Al₆VNb [P4/mmm, no. 123]
functional: r2SCAN
partial DOS of Nb 4d states at EF per eV and Nb atom: 0.44
partial DOS of V 3d states at EF per eV and V atom: 0.61
partial DOS of Al 3p states at EF per eV and Al atom: 0.019

Y5ZrIr6 [Cmmm]
functional: r2SCAN
partial DOS of Y 4d states at EF per eV and Y atom: 0.17
partial DOS of Zr 4d states at EF per eV and Zr atom: 0.26
partial DOS of Ir 5d states at EF per eV and Ir atom: 0.41

Zn₂PdMgY₄ [R-3m, no. 166]
functional: r2SCAN
partial DOS of Y 4d states at EF per eV and Y atom: 0.87
partial DOS of Pd 4d states at EF per eV and Pd atom: 0.16
partial DOS of Zn 3d states at EF per eV and Zn atom: 0.011

Al₅Ag₃La₂ [P-4m2, no. 115]
functional: r2SCAN
partial DOS of La 5d states at EF per eV and La atom: 1.06
partial DOS of La 4f states at EF per eV and La atom: 0.10
partial DOS of Ag 4d states at EF per eV and Ag atom: 0.066
partial DOS of Al 3p states at EF per eV and Al atom: 0.36

Al₆Cu₆Ti [Immm, no. 71]
functional: r2SCAN
partial DOS of Ti 3d states at EF per eV and Ti atom: 0.98
partial DOS of Cu 3d states at EF per eV and Cu atom: 0.064
partial DOS of Al 3p states at EF per eV and Al atom: 0.20

Rh₄Mg₈Sr [I4/mmm, no. 139]
functional: r2SCAN
partial DOS of Sr 4d states at EF per eV and Sr atom: 0.57
partial DOS of Rh 4d states at EF per eV and Rh atom: 0.47

La2SnO2 [I4/mmm]
functional: r2SCAN
partial DOS of La 5d states at EF per eV and La atom: 0.16
partial DOS of La 4f states at EF per eV and La atom: 0.040
partial DOS of Sn 5s states at EF per eV and Sn atom: 0.029
partial DOS of Sn 5p states at EF per eV and Sn atom: 0.95
partial DOS of O 2p states at EF per eV and O atom: 0.045

Y2Ni3Al9 [Cmcm]
functional: r2SCAN
partial DOS of Y 4d states at EF per eV and Y atom: 1.08
partial DOS of Ni 3d states at EF per eV and Ni atom: 0.57
partial DOS of Al 3p states at EF per eV and Al atom: 0.23

Zn₅Ag₅Sr₂ [Pmmm, no. 47]
functional: r2SCAN
partial DOS of Sr 4d states at EF per eV and Sr atom: 0.71
partial DOS of Ag 4d states at EF per eV and Ag atom: 0.039
partial DOS of Zn 3d states at EF per eV and Zn atom: 0.006

Ba3Pt [Cmcm]
functional: r2SCAN+rVV10
partial DOS of Ba 5d states at EF per eV and Ba atom: 0.65
partial DOS of Pt 5d states at EF per eV and Pt atom: 0.083

Al₂CuMo [Cmmm, no. 65]
functional: r2SCAN
partial DOS of Mo 4d states at EF per eV and Mo atom: 0.90
partial DOS of Cu 3d states at EF per eV and Cu atom: 0.048
partial DOS of Al 3p states at EF per eV and Al atom: 0.15

Al₂Ir₂CoFeZr₂ [P-4m2, no. 115]
functional: r2SCAN
partial DOS of Zr 4d states at EF per eV and Zr atom: 0.14
partial DOS of Fe 3d states at EF per eV and Fe atom: 0.12
partial DOS of Co 3d states at EF per eV and Co atom: 0.18
partial DOS of Ir 5d states at EF per eV and Ir atom: 0.11
partial DOS of Al 3p states at EF per eV and Al atom: 0.11

Ti4InAl [C2/m]
functional: r2SCAN
partial DOS of Ti 3d states at EF per eV and Ti atom: 0.54
partial DOS of In 5s states at EF per eV and In atom: 0.014
partial DOS of In 5p states at EF per eV and In atom: 0.14
partial DOS of Al 3p states at EF per eV and Al atom: 0.19

YIr12B6 [R-3m]
functional: r2SCAN
partial DOS of Y 4d states at EF per eV and Y atom: 0.41
partial DOS of Ir 5d states at EF per eV and Ir atom: 0.92
partial DOS of B 2p states at EF per eV and B atom: 0.10

GaRu₅Hf₂Si₂ [P4/mbm, no. 127]
functional: r2SCAN
partial DOS of Hf 5d states at EF per eV and Hf atom: 0.25
partial DOS of Ru 4d states at EF per eV and Ru atom: 0.37
partial DOS of Ga 4s states at EF per eV and Ga atom: 0.010
partial DOS of Ga 4p states at EF per eV and Ga atom: 0.092
partial DOS of Si 3p states at EF per eV and Si atom: 0.089

La₂GeP [Cmcm, no. 63]
functional: r2SCAN+rVV10
partial DOS of La 5d states at EF per eV and La atom: 0.60
partial DOS of La 4f states at EF per eV and La atom: 0.040
partial DOS of Ge 4s states at EF per eV and Ge atom: 0.008
partial DOS of Ge 4p states at EF per eV and Ge atom: 0.17
partial DOS of P 3p states at EF per eV and P atom: 0.043

Sn₄Sr₃ [Immm, no. 71]
functional: r2SCAN
partial DOS of Sr 4d states at EF per eV and Sr atom: 0.37
partial DOS of Sn 5s states at EF per eV and Sn atom: 0.071
partial DOS of Sn 5p states at EF per eV and Sn atom: 0.34

Sn₃In₄Mg [Immm, no. 71]
functional: r2SCAN
partial DOS of In 5s states at EF per eV and In atom: 0.12
partial DOS of In 5p states at EF per eV and In atom: 0.27
partial DOS of Sn 5s states at EF per eV and Sn atom: 0.064
partial DOS of Sn 5p states at EF per eV and Sn atom: 0.44

Bi3Te4 [R-3m]
functional: r2SCAN+rVV10
partial DOS of Bi 6s states at EF per eV and Bi atom: 0.012
partial DOS of Bi 6p states at EF per eV and Bi atom: 0.70
partial DOS of Te 5s states at EF per eV and Te atom: 0.054
partial DOS of Te 5p states at EF per eV and Te atom: 0.21

Ti2Ir2GaAl [P-6m2]
functional: r2SCAN
partial DOS of Ti 3d states at EF per eV and Ti atom: 0.56
partial DOS of Ir 5d states at EF per eV and Ir atom: 0.33
partial DOS of Ga 4s states at EF per eV and Ga atom: 0.033
partial DOS of Ga 4p states at EF per eV and Ga atom: 0.16
partial DOS of Al 3p states at EF per eV and Al atom: 0.21

Rh₄Y₃ [R-3, no. 148]
functional: r2SCAN
partial DOS of Y 4d states at EF per eV and Y atom: 0.27
partial DOS of Rh 4d states at EF per eV and Rh atom: 0.58

Eu₂P₃N₇ [P-42₁m, no. 113]
functional: r2SCAN
partial DOS of Eu 5d states at EF per eV and Eu atom: 0.014
partial DOS of Eu 4f states at EF per eV and Eu atom: 0.62
partial DOS of P 3p states at EF per eV and P atom: 0.003
partial DOS of N 2p states at EF per eV and N atom: 0.060

AlCo₄Sc₅ [P4/mmm, no. 123]
functional: r2SCAN
partial DOS of Sc 3d states at EF per eV and Sc atom: 0.37
partial DOS of Co 3d states at EF per eV and Co atom: 0.20
partial DOS of Al 3p states at EF per eV and Al atom: 0.37

TaVPt14 [P4/mmm]
functional: r2SCAN
partial DOS of Ta 5d states at EF per eV and Ta atom: 0.29
partial DOS of V 3d states at EF per eV and V atom: 1.52
partial DOS of Pt 5d states at EF per eV and Pt atom: 0.87